Simulation summary

Formula  System  Theory  Remark  Initial-state O 1s core-level binding energy shift relative to the O average in the defect-free film [eV]  Change in the atom's initial-state O 1s binding energy on introducing the defect [eV]
amorphous InGaZnO4 of low density (4.75 g/cm³)  O atom (bonded to 2 In and 1 Ga; 2.07 Å from the defect) at an O vacancy (charge +2; the missing O was bonded to 2 In and 1 Ga; nearest metals In at 1.9 Å, In at 2.5 Å, Ga at 2.7 Å, Ga at 3.4 Å and In at 3.8 Å)  r²SCAN  not checked against measurements; a learned potential made the glass; without the cell's charged background, about 0.2 eV higher per unit of positive charge; with the core hole its sign may differ  0.64  0.57